First-principles data

orthorhombic AsGe8Sb3Te4Zr8 (Cmm2)
functional: DFT (r2SCAN)
magnetic moment per atom: 0.00 μ_B/atom

rhombohedral NiPt4 (R-3m)
functional: DFT (r2SCAN)
modulus of rigidity (G): 75 GPa
Young's modulus: 204 GPa

rhombohedral Au14Ba13Bi14 (R-3m)
functional: DFT (r2SCAN)
crystal density: 9.19 g/cc
E_compound − E_competing phases: 13 meV atom⁻¹
cohesive energy Ec: 3.47 eV/atom
density of states at the Fermi energy: 0.08 per eV per atom

orthorhombic PdSb7Ti3 (001) surface (Pnma)
functional: RPBE
energy of hydrogen adsorption with the revised Perdew–Burke–Ernzerhof (RPBE) functional: -0.08 eV
energy of nitrogen adsorption with the revised Perdew–Burke–Ernzerhof (RPBE) functional: -0.47 eV
RPBE adsorption energy of H relative to that of N: 0.39 eV

trigonal Br2Cd3I6Sn2Te (P-3m1), H interstitial defect (H_i)
functional: the study of a defect (r2SCAN+rVV10, against HSE06's band edges)
formation energy of the defect with the Fermi level at mid-gap, under growth conditions that favour it: 1.50 eV

Ba4Bi2InGaO12 (R-3)
functional: DFT (r2SCAN)
cell volume per atom: 14.5 A^3/atom

orthorhombic La2O6U (Fddd)
functional: hybrid DFT (HSE06)
calculated E_gap: 3.31 eV

Mn3NiGe3 (Pnma), (012) surface
functional: DFT (r2SCAN)
surface energy: 1.28 J/m²

tetragonal Pt9Rh7Ta4 (P4/mmm)
functional: DFT (r2SCAN)
crystal density: 17.74 g/cc
E_compound − E_competing phases: 34 meV atom⁻¹
cohesive energy Ec: 6.64 eV/atom
density of states at the Fermi energy: 0.82 per eV per atom

rhombohedral B8CeIn4O24Sc3 (R-3)
functional: hybrid DFT (HSE06)
calculated E_gap: 3.39 eV

In3AsSe6 (P-1), N on Se's site
functional: r2SCAN+rVV10, against HSE06's band edges
depth of the defect's deepest level from the nearer band edge: 0.28 eV
nitrogen acceptor ionization energy: 0.28 eV

Hf2TeS3 (P-3m1)
functional: r2SCAN+rVV10
E_f: -1.58 eV/atom